Simulation summary

tetragonal Ti-V-Mn compound TiVMn2 (space group P4/mmm) by DFT-r2SCAN => C13 -6.0 GPa, C33 74.9 GPa
rhombohedral calcium copper fluoride CaCuF6 (space group R-3m) by DFT-HSE06 => max. abs. magnetic moment per Cu atom (within atomic spheres) 0.68 μB
orthorhombic Co-Ni-Ir compound Co5NiIr6 (space group Immm) by DFT-r2SCAN => Vzz at the Ni nucleus 0.37 ×10²¹ V/m², quadrupole asymmetry parameter for nickel 0.65, magnitude of the Ni quadrupole coupling constant 1.47 MHz
tetragonal Mn-Ni-Ir compound MnNiIr2 (space group I-4m2) by r2SCAN + spin-orbit coupling => magnetocrystalline anisotropy coefficient 12.2 MJ/m³, E_MAE 4.0 meV per magnetic atom
monoclinic strontium tin iridium oxide Sr2SnIrO6 (space group P21/c) by DFT-r2SCAN => Vzz at the Ir nucleus -28.3 ×10²¹ V/m², quadrupole asymmetry parameter for iridium 0.33, magnitude of the Ir quadrupole coupling constant 559 MHz, highest-frequency Ir NQR line 285 MHz
tetragonal calcium tin arsenide Ca4SnAs (space group P4/mmm) by DFT-r2SCAN => ħω_p 1.40 eV, rms electron group velocity at EF 3.03 ×10⁵ m/s, ρ0 × λ 82.6 ×10⁻¹⁶ Ω m², lowest plasma frequency ωp 1.38 eV, ħω_p (max) 1.43 eV, resistivity–mean free path product along the best axis 75.4 ×10⁻¹⁶ Ω m²
tetragonal Zr-Mn-Ru compound Zr5MnRu4 (space group P4/mmm) by r2SCAN + spin-orbit coupling => magnetocrystalline anisotropy coefficient -0.081 MJ/m³, E_MAE -0.089 meV per magnetic atom
SnGe4Te4Se (space group R3m), electrons by HSE06 + spin-orbit coupling => peak relaxation-time-normalized power factor at room temperature 19 ×10¹⁰ W/(m K² s), peak relaxation-time-normalized power factor at 600 K 69 ×10¹⁰ W/(m K² s), peak relaxation-time-normalized power factor at 900 K 140 ×10¹⁰ W/(m K² s)
orthorhombic copper mercury tin sulfide Cu2HgSnS4 (space group Pmn21) by DFT-r2SCAN => magnitude of the Hg quadrupole coupling constant 23.7 MHz, highest-frequency Hg NQR line 12.6 MHz
monoclinic rubidium magnesium manganese chloride RbMgMnCl6 (space group C2) by r2SCAN + spin-orbit coupling => m_orb(Mn) for M ∥ [1 0 −0.65] -0.008 μB, m_orb(Mn) for M ∥ [0.82 0 1] 0.005 μB
Sb4O5Br2 (space group P21/c), electrons by r2SCAN + spin-orbit coupling => peak relaxation-time-normalized power factor at 600 K with S at least 100 μV K⁻¹ in absolute value 19 ×10¹⁰ W/(m K² s)
trigonal ordered MoSe0.5S1.5 (space group P3m1), n-type conduction by HSE06 + spin-orbit coupling => peak relaxation-time-normalized power factor at room temperature with S at least 100 μV K⁻¹ in absolute value 8.7 ×10¹⁰ W/(m K² s), peak relaxation-time-normalized power factor at 600 K with S at least 100 μV K⁻¹ in absolute value 24 ×10¹⁰ W/(m K² s)